DFT results

With PBEsol, we obtain for monoclinic ordered In0.5Al0.5As0.75Sb0.25 (Pm, no. 6) (remark: without LO-TO splitting) a highest zone-center phonon of 349 cm-1.
With MACE-MPA-0 (machine-learned potential), we obtain for hexagonal Li2CS3 (P6_3/mcm, no. 193) (remark: without LO-TO splitting) a highest zone-center phonon of 840 cm-1.